| Compound | Symmetry | System | Functional | Remark | Result |
|---|---|---|---|---|---|
| the reaction Cu(dmap)2* → Cu(CH3N(CH3)CH2C(CH3)O)(dmap)* + H* on Cu(111) | - | dmap: 1-dimethylamino-2-propoxide | RPBE//rev-vdW-DF2 | this method puts whole depositions too far uphill | ΔE_rxn (species adsorbed separately) -0.06 eV |
| Lu3SnC | Pm-3m | r2SCAN structure | r2SCAN | - | ballistic conductance per unit area across the (001) plane 0.389 ×10¹⁵ S/m²; ballistic conductance per unit area across the (110) plane 0.350 ×10¹⁵ S/m²; ballistic conductance per unit area across the (111) plane 0.347 ×10¹⁵ S/m² |
| an adlayer of CH3 on Rh(211) | - | 1.07 nm² cell | optB88-vdW//rev-vdW-DF2 | the surface itself rearranges; at best metastable in rev-vdW-DF2 | average chemisorption or physisorption energy per adsorbate at 14.1 per nm², negative if bound -1.34 eV |
| RuAl (CsCl prototype) with Ru replaced by Si at the Σ5 [001](210) STGB | - | solute concentration per unit boundary area: 2.51 nm⁻² | PBEsol + Landauer transport | the same calculation in r2SCAN missed its lab check on pure metals' clean boundaries; the solute changed the boundary's structure; may not be converged | added area-specific resistance vs. the undoped boundary 0.66 fΩ m²; area-normalized resistance 2.36 fΩ m²; mean electron reflectivity 76.0 %; Landauer conductance per unit area 0.3220 ×10¹⁵ S/m² |
| phosphosilicate glass with one P to eight Si (modelled as Si32P4O74) | - | reaction P-O + H2O → P-OH + H-O of one molecule with one P-O bond, at one 1.56 Å bond picked for a low transition state, with the attacked P bonded to 4 O, and the leaving O to 1 P and 1 Si at an angle of 153° to the bond | transition-state theory on r²SCAN+rVV10 | not checked against measurements; the glass is a bond-switching model; other bonds change too; the highest of 2 saddles; the H passes by way of another atom; rough, as the saddle's unstable mode wasn't resolved; a higher saddle may lie on the way; no tunnelling or back reaction | base-10 logarithm of the ZPE-inclusive rate prefactor in s⁻¹ at 900 °C 12.1 |
| low-density non-crystalline InGaZnO4 (mass density 5.53 g/cm³) | - | Ga atom (neighbours O at 1.80, 1.81 and 1.85 Å; nearest metal In at 3.01 Å; 1.34 Å from the defect) at an O vacancy (charge +1; the missing O was bonded to 2 In and 1 Ga; nearest metals Ga at 1.3 Å, In at 1.9 Å, In at 2.7 Å, Ga at 3.3 Å and Zn at 3.6 Å) | r2SCAN | a learned potential made the glass; this form is never the stable one in HSE06 | s-orbital spin population in the atom's PAW sphere 0.045 electrons; l = 1 projected spin population in the atom's PAW augmentation sphere 0.073 electrons; d-orbital spin population in the atom's PAW sphere 0.014 electrons |
| Int2 (Si(NH2)3-NHCH3 + H3PO4, Si–N cleavage, SiCN cluster model, aq.) | - | 3 further explicit waters, etchant at 1 mol/L, associative path; at this point: adduct | B3LYP-D4/C-PCM | - | length of the Si–N bond to the leaving group 1.866 Å; Si–O bond distance (new bond) 1.638 Å; ∠(new bond, bond to LG) 110 deg |
| reaction PhEt* + O* → cyclo[C(CHCH3)CHCHCHCHCH]* + OH* on Mo(111) | - | PhEt: ethylbenzene | optB88-vdW//rev-vdW-DF2 | not checked against measurements | ΔE_rxn (species adsorbed separately) 0.03 eV |
| the gas-phase dissociative electron attachment e⁻ + Si(OtBu)2 → Si(OtBu) + OtBu⁻ | - | - | r²SCAN-D4//ωB97X-D3(BJ) | not checked against measurements | reaction threshold energy from thermochemistry at 0 K 2.84 eV |
| gaseous SiH2(nBu) | - | name: butyldihydridosilicon | ωB97M-V//ωB97X-D3(BJ) | - | energy change of the cation on relaxation from the neutral geometry -1.28 eV; anion energy change on optimisation from the neutral molecule's geometry -0.60 eV |
| OH-terminated α-cristobalite SiO2(101) with 4.9 OH nm⁻² as single silanols | - | reaction O-H* + TiF4 → O-TiF3* + HF (first ligand exchange), calculated in a cell of 1.63 square nanometers | HSE06-D3(BJ)//r²SCAN+rVV10 | r2SCAN+rVV10 missed its lab check on barriers | reaction barrier with respect to the adsorbed initial state 0.83 eV; ΔETS (vs. separated reactants) -0.17 eV; activation barrier for the reverse reaction, starting from the adsorbed products 0.62 eV; effective activation barrier E_eff (maximum height of any state above any preceding state, desorption included) 0.83 eV |
| gas-phase dissociation mmp → CH3OCH2C(O)CH3 + CH3 | - | parent molecule: 1-methoxy-2-methyl-2-propoxyl radical | ωB97M-V//ωB97X-D3(BJ) | not checked against measurements | bond dissociation energy at 0 K 0.23 eV |
| amorphous indium gallium zinc oxide with an atomic ratio of In:Ga:Zn = 1:3:2 | - | O atom (bonded to 1 In, 1 Ga and 2 Zn; to 2 Ga and 1 Zn without the defect; 3.82 Å from the defect) at interstitial H (charge -1; as a hydroxyl; nearest metals Ga at 2.4 Å, In at 2.7 Å, In at 2.8 Å, Ga at 3.1 Å and Zn at 3.4 Å) | r2SCAN | not checked against measurements; a learned potential made the glass; metals trap two of the electrons, and in HSE06 such forms are almost never as stable as charge +1; without the cell's charged background, about 0.2 eV higher per unit of positive charge; with the core hole its sign may differ | ΔEB(O 1s, initial state) with respect to the pristine-film O average -0.23 eV; O 1s binding energy shift without final-state effects, relative to the same atom in the absence of the defect -0.34 eV |
| bare Ru(0001) slab | - | RuO4 adsorbed on a full inhibitor layer of butanal (bound by butanal → C4H7O* + ½ H2; 3.8 per nm²), less one molecule per cell,, cell footprint 1.57 nm² | rev-vdW-DF2//r²SCAN+rVV10 | not checked against measurements; its electronic state is in doubt | adsorption energy of the intact molecule, negative when bound -3.72 eV |
| gas-phase dissociation Sb(iPr)Cl2 → SbCl2 + iPr | - | - | PBE0-D3(BJ)//ωB97X-D3(BJ) | not checked against measurements | bond dissociation energy at 0 K 2.20 eV |
| amorphous indium gallium zinc oxide with an atomic ratio of In:Ga:Zn = 2:2:1 | - | O atom (bonded to 3 In and 1 Zn; to 3 In without the defect; 3.26 Å from the defect) at interstitial H (charge +1; as a hydroxyl; nearest metals In at 2.4 Å, In at 2.6 Å, Ga at 2.7 Å, In at 3.1 Å and In at 3.3 Å) | r2SCAN | not checked against measurements; a learned potential made the glass; includes a lasting rearrangement of the glass; without the cell's charged background, about 0.2 eV higher per unit of positive charge; with the core hole its sign may differ | ΔEB(O 1s, initial state) with respect to the pristine-film O average 0.71 eV; O 1s binding energy shift without final-state effects, relative to the same atom in the absence of the defect 0.45 eV |
| amorphous In-Ga-Zn oxide (In:Ga:Zn = 2:3:1) | - | Ga atom (bonded to 5 O; 3.41 Å from the defect) at interstitial H (charge -1; as H on metal; nearest metals Ga at 1.8 Å, In at 2.0 Å, Ga at 2.8 Å, Ga at 3.0 Å and Ga at 3.2 Å) | LAK on r²SCAN geometries | such values missed their lab check; a learned potential made the glass; usually not the lowest form at this charge | ⁷¹Ga quadrupole coupling constant (C_Q) -11.2 MHz |
| a-Si3N4 surface bearing 4.3 NH2 groups and 4.3 NH groups per nm² | - | dichlorobis(cyclopentadienyl)hafnium adsorbed on a full inhibitor layer of acetylacetone (enol) (bound by Hacac + NH2* → C5H7O2* + NH3; 3.4 per nm²), less one molecule per cell,, cell footprint 1.16 nm² | optB88-vdW//r²SCAN+rVV10 | not checked against measurements; one patch of a glass that a learned potential made; the slab has a lower form | adsorption energy of the intact molecule, negative when bound -1.27 eV |
| a-TiO2 with a surface OH coverage of 4.1 per nm² | - | reaction [C2H3O2]* + Ru(tmm)(CO)3 → [C2H3O2]Ru(tmm)(CO)2* + CO (Ru(tmm)(CO)3 = tricarbonyl(trimethylenemethane)ruthenium) at a full inhibitor layer of acetic acid (bound by AcOH + OH* → C2H3O2* + H2O; 4.1 per nm²), cell footprint 1.46 nm², gas pressure set to 10 Pa | transition-state theory on ωB97M-V//r²SCAN+rVV10 | not checked against measurements; an unconfirmed saddle; one patch of a glass that a learned potential made; with estimated vibrations | log k (base 10, k in s⁻¹) for the surface reaction from the adsorbed state at 250 °C -4.3 |
| isolated system of one neutral beryllium atom and one neutral tin atom | - | lowest state found, referenced to the free atoms | scalar-relativistic PBE0 | not checked against measurements | interaction potential at an internuclear distance of 0.4 Å 812.0 eV; interaction potential at an internuclear distance of 0.45 Å 600.9 eV; interaction potential at an internuclear distance of 0.5 Å 457.9 eV; interaction potential at an internuclear distance of 0.6 Å 274.4 eV; interaction potential at an internuclear distance of 0.7 Å 165.0 eV; interaction potential at an internuclear distance of 0.8 Å 101.8 eV |
| SrRh2Ge2 | I4/mmm | r²SCAN geometry | LAK | - | mean Fermi velocity vF 7.21 ×10⁵ m/s |
| diamond cubic Si | - | H interstitial defect complexed with a substitutional Ge impurity, charge state +1, approximately C_3v symmetry | RPBE at r²SCAN's lattice | the structure may be metastable in r2SCAN | bond length r(H–Si) at the defect centre (64-site cell, one-point Brillouin-zone sampling) 1.558 Å |
| hydrolytic cleavage of the scandium–nitrogen bond of the ScN model compound Sc(OH)2(H2O)-NHSc(OH)2(H2O) by H2O in an aqueous medium | - | 3 extra explicit H2O, pure water, hydrolysis reaction | B3LYP-D4/C-PCM | this method missed its lab check; the metal has fewer neighbors than in many solids, so may react far more easily than its film; the metal may hold too few waters; ωB97M-V's barriers on metals are below measured ones; forms with a further bridge, which can be much lower, were left out | increase in Gibbs energy at 25 °C across the pair of points setting the barrier in ωB97M-V 52.7 kJ mol⁻¹ |
| polar orthorhombic (Pca21) Hf0.5Zr0.5O2 with Gd on 3.12% of the cation sites, Ga on 3.12% of the cation sites and compensating vacancies on 1.56% of the O sites | - | stress-free, one quasi-random Hf15Zr15GdGaO63 cell, uniform polarization reversal through the tetragonal structure | PBEsol | the same calculation in r2SCAN+rVV10 missed its lab check; real films switch at far lower fields | intrinsic coercive field from the maximum slope of the switching path, forward 9.0 MV/cm; intrinsic coercive field from the maximum slope of the switching path, backward 7.2 MV/cm |